Compound, Symmetry, Case, Theory, Ionization potential [eV]
HgAsP (11-20), "R3m, no. 160", thickness t = 7.0 Å, HSE06, 5.04
La2TaN3O, Immm, "(100) surface, 9.9 Å film", PBEsol, 3.06
AlPS4, "C2/m, no. 12", "two-dimensional crystal, 1 layer thick", r²SCAN+D3(BJ), 6.50
In2GaP2Sb (010), "Imm2, no. 44", thickness t = 12.5 Å, mBEEF, 4.97
LaZnPO (100), "P4/nmm, no. 129", thickness t = 8.0 Å, N12-SX, 4.07
SrPdF6 (11-20), "R-3m, no. 166", thickness t = 14.5 Å, optB88-vdW, 8.62
FeBi2SnO6, P21/c, "(010) surface, 12.0 Å film", HSE12s, 6.19
CsCrTe2, R-3m, "(11-20) surface, 8.3 Å film", r²SCAN+rVV10, 3.49
MnTeMoO6, -, sheet, PBEsol, 5.79
ordered Cd0.4Hg0.4Zn0.2Te (100), "I-4m2, no. 119", thickness t = 6.8 Å, HSE06, 5.38
LiVF6 (010), "C2/m, no. 12", thickness t = 10.8 Å, HSE06, 11.14
KZnP (11-20), "P63/mmc, no. 194", thickness t = 4.0 Å, r2SCAN, 3.21